Within r2SCAN, Li$_{3}$CdF$_{6}$ (R3) is found to have a net magnetization of 0.10 μB per atom.
Within r2SCAN, Sc$_{6}$AgAl$_{3}$ (P2$_{1}$/m) is found to have a net magnetization of 0.00 μB per atom.
Within r2SCAN+U+rVV10, MnPdCl$_{6}$ (P$\bar{3}$1m) is found to have a net magnetization of 0.00 μB per atom.
Within r2SCAN+rVV10, Na3OsCl8 (C222) is found to have a net magnetization of 0.00 μB per atom.
Within r2SCAN, Pd$_{5}$Ag (Cmmm) is found to have a net magnetization of 0.16 μB per atom.
Within r2SCAN, Ta$_{3}$CoRu$_{2}$ (Cmmm) is found to have a net magnetization of 0.00 μB per atom.
Within r2SCAN+U, CaNi$_{2}$O$_{4}$ (P$\bar{1}$) is found to have a net magnetization of 0.00 μB per atom.
Within r2SCAN, Co$_{6}$AlSi (P4/mmm) is found to have a net magnetization of 1.13 μB per atom.
Within r2SCAN, CrNp$_{8}$S$_{17}$ (C2/m) is found to have a net magnetization of 1.08 μB per atom.
Within r2SCAN, SrZr2F11 (Ibam) is found to have a net magnetization of 0.07 μB per atom.
Within r2SCAN+rVV10, Na$_{2}$Mn$_{2}$VTe$_{6}$ (C2/m) is found to have a net magnetization of 0.82 μB per atom.
Within r2SCAN+U, Sr$_{2}$V$_{3}$O$_{9}$ (P2$_{1}$/c) is found to have a net magnetization of 0.00 μB per atom.
Within r2SCAN, EuY2TaO7 (Cmcm) is found to have a net magnetization of 0.55 μB per atom.
Within r2SCAN, Cs$_{2}$AgP$_{2}$O$_{7}$ (Cc) is found to have a net magnetization of 0.00 μB per atom.
Within r2SCAN, TiPtAl (P63/mmc) is found to have a net magnetization of 0.00 μB per atom.
YbICl$_{2}$ (C2/m) was studied in r2SCAN+rVV10, where its net magnetization equals 0.00 μB per atom.
MnFeNb4O12 (P21) was studied in r2SCAN+U, where its net magnetization equals 0.00 μB per atom.
Within r2SCAN, CaFe$_{4}$Ga$_{8}$ (I4/mmm) is found to have a net magnetization of 0.68 μB per atom.
Within r2SCAN+U, Rb$_{2}$Pu(BO$_{3}$)$_{2}$ (R$\bar{3}$m) is found to have a net magnetization of 0.36 μB per atom.
Within r2SCAN+U, rhombohedral RuNiBa$_2$O$_6$ (No. 166) is found to have a net magnetization of 0.40 μB per atom.
Ag$_{4}$O$_{3}$ (C2/c) was studied in r2SCAN, where its net magnetization equals 0.00 μB per atom.
Ti$_{6}$NbIn (Pm$\bar{3}$) was studied in r2SCAN, where its net magnetization equals 0.00 μB per atom.
Within r2SCAN+U, PbInCrF$_{6}$ (P$\bar{3}$1c) is found to have a net magnetization of 0.33 μB per atom.
Within r2SCAN, Rb3Na2MgF9 (P-3m1) is found to have a net magnetization of 0.13 μB per atom.
Within r2SCAN, SrAg$_{3}$F$_{12}$ (R$\bar{3}$c) is found to have a net magnetization of 0.06 μB per atom.
Within r2SCAN, MnPd8In2 (C2/m) is found to have a net magnetization of 0.00 μB per atom.
Within r2SCAN+U, PbNiPuO$_{6}$ (P$\bar{3}$1c) is found to have a net magnetization of 0.00 μB per atom.
Within r2SCAN, VFePt3 (C2/c) is found to have a net magnetization of 0.47 μB per atom.
UCo$_{4}$B$_{4}$ (P4$_{2}$/nmc) was studied in r2SCAN, where its net magnetization equals 0.17 μB per atom.
Within r2SCAN, Li2PaSe3 (Immm) is found to have a net magnetization of 0.00 μB per atom.
Within r2SCAN, Hf$_{2}$FeZn (P4/mmm) is found to have a net magnetization of 0.12 μB per atom.
MoCrRh4 (Amm2) was studied in r2SCAN, where its net magnetization equals 0.00 μB per atom.